Computed values

Task: estimate the r2SCAN result for Zr4N5 [C2/m].
Answer: surface energy of the lowest termination of the easiest face at the N-rich limit 1.29 J/m² and work function of the lowest termination of the easiest face at the N-rich limit 3.17 eV

Q: What does PBEsol give for C3 Cr2 Ta2 [R-3m, rhombohedral]?
A: The density is 11.29 g/cm³, the energy above competing phases is 92 meV/atom and the states at Fermi level is 0.49 per eV per atom.

Task: estimate the r2SCAN result for KMgAsO4 [P21].
Answer: bulk modulus 37 GPa

Task: estimate the r2SCAN+rVV10 result for the (110) surface plane of Al1 Th2 [I4/mcm, tetragonal].
Answer: surface energy 1.5 J/m²